Calculated properties

Compound & Case & Method & Remark & Result \\
\hline
amorphous SiO2 with 4.1 OH per nm² & reaction MoOF4 → MoOF3* + F* at a full inhibitor layer of acetic acid (bound by AcOH + OH* → C2H3O2* + H2O; 3.4 per nm²), 1.45 nm² cell, gas at 10 Pa & transition-state theory on rev-vdW-DF2//r2SCAN+rVV10 & not checked against measurements; one patch of a glass that a learned potential made; the product can fall back, so it assumes a further step that takes 1 s; the slab has a lower form; with estimated vibrations & base-10 logarithm of the per-site net rate in s⁻¹ at 250 °C, assuming no competing reactions -19.5; base-10 logarithm of the per-site net rate in s⁻¹ at 400 °C, assuming no competing reactions -18.3; base-10 logarithm of the per-site net rate in s⁻¹ at 550 °C, assuming no competing reactions -17.5 \\
W(110) (clean surface) & reaction [C2H3O2]* + Hf(NO3)4 → NO3* + [C2H3O2]Hf(NO3)3* at a full inhibitor layer of acetic acid (bound by AcOH → C2H3O2* + ½ H2; 7.4 per nm²), 1.48 nm² surface unit cell, gas-phase pressure of 10 Pa & transition-state theory on optB88-vdW//r2SCAN+rVV10 & not checked against measurements; from a constrained structure, not a true saddle; the adsorbed precursor is ionized, so this holds only at about one per cell; the final products' energy is unknown; with estimated vibrations & base-10 logarithm of the per-site net rate in s⁻¹ at 150 °C, assuming no competing reactions -42.9; base-10 logarithm of the per-site net rate in s⁻¹ at 250 °C, assuming no competing reactions -35.2; base-10 logarithm of the per-site net rate in s⁻¹ at 350 °C, assuming no competing reactions -30.0 \\
OH-terminated amorphous HfO2 (6.7 OH nm⁻²) & reaction O-H* + HfCp2Me2 → O-Hf(C5H5)Me2* + CpH (HfCp2Me2 = bis(cyclopentadienyl)dimethylhafnium) at a full inhibitor layer of (dimethylamino)trimethylsilane (bound by SiMe3(NMe2) + H* → SiC3H9* + C2H7N; 2.5 per nm²), 1.19 nm² surface unit cell, gas-phase pressure of 10 Pa & transition-state theory on optB88-vdW//r2SCAN+rVV10 & not checked against measurements; from a constrained structure, not a true saddle; one patch of a glass that a learned potential made; with estimated vibrations & base-10 logarithm of the per-site net rate in s⁻¹ at 150 °C, assuming no competing reactions -18.1; base-10 logarithm of the per-site net rate in s⁻¹ at 250 °C, assuming no competing reactions -15.1; base-10 logarithm of the per-site net rate in s⁻¹ at 350 °C, assuming no competing reactions -13.1 \\
bare Ru(0001) & reaction [C2H3O2]* + AlMe3 → Me* + [C2H3O2]AlMe2* (AlMe3 = trimethylaluminium) at a full inhibitor layer of acetic acid (bound by AcOH → C2H3O2* + ½ H2; 7.6 per nm²), less one molecule per cell,, 1.57 nm² cell, gas at 10 Pa & transition-state theory on r2SCAN+rVV10 & not checked against measurements; a higher saddle may lie on the way; an unconfirmed saddle; with estimated vibrations & base-10 logarithm of the per-site net rate in s⁻¹ at 150 °C, assuming no competing reactions -0.2; base-10 logarithm of the per-site net rate in s⁻¹ at 250 °C, assuming no competing reactions -0.5; base-10 logarithm of the per-site net rate in s⁻¹ at 350 °C, assuming no competing reactions -0.5 \\
amorphous Si3N4 with 4.3 NH2 and 4.3 NH per nm² & reaction [C6H5S]* + HfCl4 → Cl* + [C6H5S]HfCl3 at a full inhibitor layer of benzenethiol (bound by PhSH + NH2* → C6H5S* + NH3; 3.4 per nm²), less one molecule per cell,, 1.16 nm² cell, gas at 10 Pa & transition-state theory on optB88-vdW//r2SCAN+rVV10 & not checked against measurements; an unconfirmed saddle; its edge-sharing tetrahedra may be unusually reactive; one patch of a glass that a learned potential made; the slab has a lower form; with estimated vibrations & base-10 logarithm of the per-site net rate in s⁻¹ at 150 °C, assuming no competing reactions -8.7; base-10 logarithm of the per-site net rate in s⁻¹ at 250 °C, assuming no competing reactions -5.9; base-10 logarithm of the per-site net rate in s⁻¹ at 350 °C, assuming no competing reactions -5.2 \\
OH-terminated amorphous Al2O3 (7.2 OH nm⁻²) & reaction [C5H7O2]* + Mo(NtBu)2(NMe2)2 → NMe2* + [C5H7O2]Mo(NtBu)2(NMe2)* (Mo(NtBu)2(NMe2)2 = bis(tert-butylimido)bis(dimethylamido)molybdenum) at a full inhibitor layer of acetylacetone (enol) (bound by Hacac + OH* → C5H7O2* + H2O; 3.6 per nm²), less one molecule per cell,, 1.11 nm² surface unit cell, gas-phase pressure of 10 Pa & transition-state theory on optB88-vdW//r2SCAN+rVV10 & not checked against measurements; a lower path may exist; crowded by its periodic images; one patch of a glass that a learned potential made; the product can fall back, so it assumes a further step that takes 1 s; the slab has a lower form; with estimated vibrations & base-10 logarithm of the per-site net rate in s⁻¹ at 150 °C, assuming no competing reactions -24.6; base-10 logarithm of the per-site net rate in s⁻¹ at 250 °C, assuming no competing reactions -22.9; base-10 logarithm of the per-site net rate in s⁻¹ at 350 °C, assuming no competing reactions -22.5 \\